Ga2AlAg3O6 [C2/m] was studied in GGA-PBEsol, where its ΔH_f equals -1.4 eV per atom.